Computed values

compound; case; method; remark; defect formation energy, q = 0 [eV]; defect formation energy, q = -1 [eV]
substitutional N at the O site in low-density amorphous InGaZnO₄ (ρ = 5.24 g/cm³); O position with first-shell Ga at 1.86, 1.90 Å and Zn at 2.03, 2.27 Å in the undefected host, EF at the CB minimum, (1/2)N₂ and (1/2)O₂ as energy references; HSE06 (relaxed in HSE06); "a learned potential made the glass; not checked against measurements, and a related check on crystals missed; one site in one model"; 4.67; 3.28